First-principles data

When a neutral aluminum vacancy defect (site 1 of 2) in In4GaAl2P7 (space group Imm2) (supercell size: 28 atoms) is calculated with r2SCAN+rVV10, the total magnetic moment per cell is 1 μB and the largest local magnetic moment (spin contribution) is 0.200 μB.
When titanium on the gallium site in In3GaP3As (space group Amm2) (on 1 of 4 sublattice sites) is calculated with PBEsol (remark: doubtful: the moment doesn't fit the electron count, so bands are partly filled on this k-mesh), the total magnetic moment per cell is 0.889 μB and the largest local magnetic moment (spin contribution) is 0.626 μB.
We ran PBEsol on bismuth on the platinum site in PtN2 (space group Pa-3) (on 1 of 8 sublattice sites) (remark: doubtful) and found that its total magnetic moment per cell is 0.295 μB and its largest local magnetic moment (spin contribution) is 0.024 μB.
We ran PBEsol+SOC on vanadium on the copper site in CuBC4N4 (space group P-43m) (on 1 of 4 sublattice sites) and found that its total magnetic moment per cell is 4 μB, its largest local magnetic moment (spin contribution) is 2.461 μB and its magnitude of the largest atomic orbital magnetic moment is 0.090 μB.
When Ni substituting for Zr in ZrSiO4 (space group I41/amd) (1 in 6) is calculated with PBEsol (remark: doubtful: the moment doesn't fit the electron count, so bands are partly filled on this k-mesh), the total magnetic moment per cell is 3.11 μB and the largest local magnetic moment (spin contribution) is 1.577 μB.
We ran r2SCAN+D3(BJ) on a neutral Li interstitial in HfVBr6 (space group P-31m) (24-atom cell) and found that its total magnetic moment per cell is 8 μB and its largest local magnetic moment (spin contribution) is 2.477 μB.
When nitrogen on the oxygen site (4-fold site) in RbFeS2O8 (space group P-3) (on 1 of 24 sublattice sites) is calculated with r2SCAN+rVV10 (remark: not the ground state), the total magnetic moment per cell is 16 μB and the largest local magnetic moment (spin contribution) is 4.096 μB.
When Ti substituting for Ba in BaSi2 (space group P4332) (1 in 8) is calculated with r2SCAN, the total magnetic moment per cell is 2 μB and the largest local magnetic moment (spin contribution) is 1.319 μB.